Computed values

β-Si3N4(0001) with 6.0 Cl and 6.0 NH per nm², recoil ejection of H from the surface, H atom 1.01 Å below the topmost atom, with 1 H-N bond to the surface, recoil along the outward surface normal, 1.50 nm² cell, 0 K by PBEsol on r²SCAN geometries (remark: not checked against measurements) => E_removal (neutral H to infinite separation, unrelaxed) 5.11 eV
rutile germanium dioxide (P4₂/mnm), In_Ge, q = -1, defect density 1×10²⁰ cm⁻³, without phonon-carrier scattering by PBEsol (partly with r²SCAN force constants) + T-matrix and Boltzmann transport (remark: the same calculation in r2SCAN missed its lab check on dopants that give free carriers) => mean phonon-defect scattering rate at 1.5 THz (mass perturbation only) 0.072 ns⁻¹, mean phonon-defect scattering rate at 2 THz (mass perturbation only) 0.26 ns⁻¹, mean phonon-defect scattering rate at 3 THz (mass perturbation only) 2.2 ns⁻¹, mean phonon-defect scattering rate at 4 THz (mass perturbation only) 18 ns⁻¹, mean phonon-defect scattering rate at 6 THz (mass perturbation only) 19 ns⁻¹, mean phonon-defect scattering rate at 8 THz (mass perturbation only) 11 ns⁻¹
gas-phase dissociation SeMe(CF3) → SeMe + CF3 by r²SCAN-D4//ωB97X-D3(BJ) (remark: not checked against measurements) => BDE(0 K) 2.61 eV
(101)-oriented α-cristobalite SiO₂ with a single-silanol surface concentration of 4.9 × 10¹⁴ cm⁻², Al atom (bonded to Cl, and to O of the surface) of intact adsorbed AlCl, areal coverage of 0.61 per square nanometer by HSE06 ΔSCF on r²SCAN+rVV10 geometries (remark: not checked against measurements; at best metastable, as a reacted form is lower) => core-level Al 2p3/2 binding-energy shift (relative to Al bonded to Cl in gaseous aluminium monochloride) -1.93 eV
aluminum at the symmetric [1̄11] tilt boundary Σ13 (431) of bcc molybdenum, replacing Mo, 0.99 solute atoms per nm² by r²SCAN + Landauer transport (remark: this method missed its lab check on pure metals' clean boundaries; may not be converged) => excess specific resistance relative to the clean boundary 0.077 fΩ m², specific resistance 0.887 fΩ m², average electron reflection coefficient 51.2 %, conductance per area from the Landauer formula 0.5775 ×10¹⁵ S/m²
HfO₂ (amorphous, 6.7 surface OH per nm²), F atom (bonded to Cl; one of 2 alike) of intact adsorbed ClF3, areal coverage of 0.84 per square nanometer by HSE06 ΔSCF on r²SCAN+rVV10 geometries (remark: its lab check passed, but had no case like this; one small patch, and a learned potential made the glass; at best metastable, as a reacted form is lower; less sure, as electrons probably drifted into a level that the hole pulls down) => F 1s XPS binding energy referred to the vacuum level of the surface before adsorption and calibrated to a single measured peak 688.52 eV
gas-phase protolysis Ni(CH2CHCH2)Cp + HI → Ni(CH2CHCH2)I + CpH by PW6B95-D3(BJ)//ωB97X-D3(BJ) (remark: the same calculation in ωB97M-V missed its lab check on transition metals' reaction enthalpies) => molar reaction enthalpy ΔrH at T = 298 K 25.8 kJ/mol
gas-phase dissociative electron attachment e⁻ + TaCl3(NMe2) → TaCl2(NMe2)⁻ + Cl by PBE0-D3(BJ)//ωB97X-D3(BJ) (remark: not checked against measurements; a ground state's spin is unsure) => Eth (thermochemical, 0 K) 3.86 eV